Computed values

Compound & Space group & Theory & Result \\
\hline
monoclinic NaCu$_{2}$(SeO$_{4}$)$_{2}$(OH)$_{2}$ & C2/m, No. 12 & r2SCAN meta-GGA & second-order elastic constant C$_{46}$ 9.8 GPa \\
triclinic Ca$_{4}$Mn$_{3}$SbO$_{12}$ & P$\bar{1}$, No. 2 & r2SCAN+U & second-order elastic constant C$_{44}$ 113 GPa; second-order elastic constant C$_{55}$ 101 GPa; second-order elastic constant C$_{66}$ 68.7 GPa; second-order elastic constant C$_{14}$ 0.3 GPa; second-order elastic constant C$_{15}$ -1.7 GPa; second-order elastic constant C$_{16}$ 1.9 GPa \\
SrCaGe2N4 & I-4 & r2SCAN meta-GGA & second-order elastic constant C$_{16}$ -5.4 GPa \\
monoclinic barium gold phosphide (Ba$_{2}$AuP$_{2}$) & C2/m, No. 12 & r2SCAN+rVV10 & second-order elastic constant C$_{44}$ 34.1 GPa; second-order elastic constant C$_{55}$ 37.7 GPa; second-order elastic constant C$_{66}$ 22.2 GPa; second-order elastic constant C$_{15}$ -8.8 GPa; second-order elastic constant C$_{25}$ 1.2 GPa; second-order elastic constant C$_{35}$ 1.6 GPa \\
Ca2Au3InAl4 & P-4m2 & r2SCAN meta-GGA & second-order elastic constant C$_{11}$ 121 GPa; second-order elastic constant C$_{12}$ 46.5 GPa; second-order elastic constant C$_{13}$ 71.4 GPa; second-order elastic constant C$_{33}$ 121 GPa; second-order elastic constant C$_{44}$ 31.1 GPa; second-order elastic constant C$_{66}$ 28.2 GPa \\
La2MgNi2Al3 & Cm & r2SCAN meta-GGA & second-order elastic constant C$_{44}$ 67.7 GPa; second-order elastic constant C$_{55}$ 36.1 GPa; second-order elastic constant C$_{66}$ 26.2 GPa; second-order elastic constant C$_{15}$ -3.2 GPa; second-order elastic constant C$_{25}$ -1.5 GPa; second-order elastic constant C$_{35}$ 3.7 GPa \\
rhombohedral Sc$_{8}$AsP$_{3}$Se$_{4}$ & R$\bar{3}$m, No. 166 & r2SCAN meta-GGA & second-order elastic constant C$_{11}$ 174 GPa; second-order elastic constant C$_{12}$ 46.5 GPa; second-order elastic constant C$_{13}$ 57.4 GPa; second-order elastic constant C$_{33}$ 157 GPa; second-order elastic constant C$_{44}$ 73.7 GPa; second-order elastic constant C$_{14}$ -17.5 GPa \\
orthorhombic Mg-Ga-Al compound Mg$_{3}$Ga$_{4}$Al & Pmma, No. 51 & r2SCAN meta-GGA & second-order elastic constant C$_{44}$ 17.1 GPa; second-order elastic constant C$_{55}$ 13.3 GPa; second-order elastic constant C$_{66}$ 16.4 GPa \\